Calculated properties

Crystal & Symmetry & Functional & Remark & Top optical phonon [cm-1] \\
\hline
AlIn$_{2}$LaO$_{6}$ & R-3 & SevenNet-l3i5 (machine-learned potential) & without LO-TO splitting & 577 \\